Simulation summary

With DFT (PBEsol), we obtain for the (100) surface plane of molybdenum cobalt nickel silicide MoCoNi2Si5 (I-4m2) (t_film = 5.6 Å) a calculated bandgap of 0.00 eV.

Calculations on the (100) surface of VMo (P4/nmm) (12.2 Å film) with hybrid DFT (HSE06) yield a calculated bandgap of 0.00 eV.

Calculations on the (110) surface plane of In2NAs (Pmc21) (t_film = 6.7 Å) with DFT (r2SCAN) yield a calculated bandgap of 1.03 eV.

Calculations on the (100) surface of CsNaTe (P4/nmm) (7.9 Å film) with r²SCAN+D4 yield a calculated bandgap of 2.08 eV.

Calculations on the (110) surface plane of AgCu9 intermetallic (P4/mmm) (t_film = 5.5 Å) with hybrid DFT (HSE06) yield a calculated bandgap of 0.00 eV.

With vdW-DF2, we obtain for the (010) surface plane of cobalt sulfarsenide (Pmn21) (t_film = 18.1 Å) a calculated bandgap of 0.00 eV. When bulk CoAsS (cobaltite, Pca21) is measured, the band gap is 0.75 eV (298 K).

Calculations on a (110)-cut slab of Sc2ZnGa intermetallic (thickness ≈ 9 Å, In substituted for the outermost Ga) with hybrid DFT (HSE06) yield a calculated bandgap of 0.00 eV.

Calculations on Co6CuAg2Al6 intermetallic (Fmmm) with PBEsol+DMFT yield a calculated bandgap of 0.00 eV.